{"compound": "Sc4NiPd2Ag", "space_group": "R-3m", "method": "r²SCAN", "permittivity at 633 nm (ε1)": -3.0, "permittivity at 633 nm (ε2)": 7.1}
{"compound": "Ni6GaTe2", "space_group": "I4mm", "method": "r²SCAN", "permittivity at 633 nm (ε1)": -9.7, "permittivity at 633 nm (ε2)": 19}
{"compound": "InSn4Te5", "space_group": "Immm", "method": "r2SCAN+rVV10", "permittivity at 633 nm (ε1)": -24, "permittivity at 633 nm (ε2)": 53}
{"compound": "MnSe2", "space_group": "Cmce", "method": "r2SCAN+rVV10", "permittivity at 633 nm (ε1)": 5.0, "permittivity at 633 nm (ε2)": 14}
{"compound": "Sc2NiCu6", "space_group": "C2/m", "method": "r²SCAN", "permittivity at 633 nm (ε1)": -2.6, "permittivity at 633 nm (ε2)": 20}
{"compound": "ordered Mg0.6Zn0.4", "space_group": "Immm", "method": "r²SCAN", "permittivity at 633 nm (ε1)": -30, "permittivity at 633 nm (ε2)": 30}
{"compound": "Rh2Au2Zn3", "space_group": "R-3m", "method": "r²SCAN", "permittivity at 633 nm (ε1)": -5.4, "permittivity at 633 nm (ε2)": 22}
{"compound": "VMnNiPt", "space_group": "Pmmm", "method": "r²SCAN", "permittivity at 633 nm (ε1)": 11, "permittivity at 633 nm (ε2)": 52}
{"compound": "ordered YAs0.2P0.8", "space_group": "Immm", "method": "r²SCAN", "permittivity at 633 nm (ε1)": 7.9, "permittivity at 633 nm (ε2)": 10}
{"compound": "YBi2", "space_group": "Pnma", "method": "r2SCAN+rVV10", "permittivity at 633 nm (ε1)": 7.8, "permittivity at 633 nm (ε2)": 29}
{"compound": "Pt5Ag", "space_group": "P4/mmm", "method": "r²SCAN", "permittivity at 633 nm (ε1)": -21, "permittivity at 633 nm (ε2)": 22}
{"compound": "NpOS", "space_group": "P4/nmm", "method": "r²SCAN", "permittivity at 633 nm (ε1)": 8.0, "permittivity at 633 nm (ε2)": 5.7}
{"compound": "MgRuSn", "space_group": "I4mm", "method": "r²SCAN", "permittivity at 633 nm (ε1)": 31, "permittivity at 633 nm (ε2)": 25}
{"compound": "ScPtCuAu", "space_group": "I-4m2", "method": "r²SCAN", "permittivity at 633 nm (ε1)": 6.8, "permittivity at 633 nm (ε2)": 27}
{"compound": "NiCuZn", "space_group": "Imm2", "method": "r²SCAN", "permittivity at 633 nm (ε1)": -9.0, "permittivity at 633 nm (ε2)": 16}
{"compound": "CaMnNiAs2", "space_group": "I-4m2", "method": "r²SCAN", "permittivity at 633 nm (ε1)": 1.9, "permittivity at 633 nm (ε2)": 12}
{"compound": "PbSn2Se3", "space_group": "P-3m1", "method": "r2SCAN+rVV10", "permittivity at 633 nm (ε1)": 21, "permittivity at 633 nm (ε2)": 36}
{"compound": "LaMgRu", "space_group": "C2/m", "method": "r²SCAN", "permittivity at 633 nm (ε1)": -3.1, "permittivity at 633 nm (ε2)": 23}
{"compound": "Ba6P2Br3Cl", "space_group": "C2/m", "method": "r2SCAN+rVV10", "permittivity at 633 nm (ε1)": 3.8, "permittivity at 633 nm (ε2)": 0.73}
{"compound": "Ta5Al4", "space_group": "P6_3/mcm", "method": "r²SCAN", "permittivity at 633 nm (ε1)": 2.5, "permittivity at 633 nm (ε2)": 20}
{"compound": "TiPt8Zn2", "space_group": "C2/m", "method": "r²SCAN", "permittivity at 633 nm (ε1)": -1.5, "permittivity at 633 nm (ε2)": 35}
{"compound": "MgPd5Bi", "space_group": "P4/mmm", "method": "r²SCAN", "permittivity at 633 nm (ε1)": -7.9, "permittivity at 633 nm (ε2)": 23}
{"compound": "YIrP", "space_group": "I41md", "method": "r²SCAN", "permittivity at 633 nm (ε1)": 1.7, "permittivity at 633 nm (ε2)": 15}
{"compound": "Mg3ZnGa", "space_group": "P1", "method": "r²SCAN", "permittivity at 633 nm (ε1)": -30, "permittivity at 633 nm (ε2)": 24}